Calculated properties

Task: estimate the r²SCAN+rVV10 with independent particles and HSE06's gap, where absorption reaches 1 per μm result for trigonal tellurium (structure relaxed with r2SCAN+rVV10).
Answer: calculated optical gap 0.68 eV
Experimentally, it has a band gap of 0.34 eV (300 K).

Task: estimate the G0W0 and the Wannier-Mott model, for the lowest exciton, which may be dark or indirect result for osmium diantimonide in Pnnm (geometry optimized with r2SCAN) (remark: estimated for the indirect exciton, with the direct one at 1.07 eV, and with the binding by the Wannier–Mott model).
Answer: calculated optical gap 0.70 eV
Experimentally, it has a band gap of 0.2 eV.